When a surface Rh atom (bonded to 9 Rh, and to Br of the adsorbate; 0.1 Å above the adsorbate-free surface's top heavy atom; one of 3 alike) beside intact adsorbed SiBr4 on pristine Rh(111) (areal coverage of 1.01 per square nanometer) is calculated with RPBE ΔSCF on r²SCAN+rVV10 geometries (remark: its lab check passed, but had no case like this; at best metastable, as a reacted form is lower), the Rh 3d5/2 BE (vs. E$_{F}$, one-point calibration to experiment) is 306.84 eV and the Rh 3d5/2 relative binding energy (substrate line set to zero) is -0.38 eV.